NbTiO4 (space group I-4m2), (100) facet, film thickness 7.8 Å
functional: DFT-PBEsol
surface energy γ: 0.66 J m-2

Ga2TeSe (space group R3m), isolated sheet, 3-layer slab
functional: optB88-vdW
CBM effective mass: 0.14 mₑ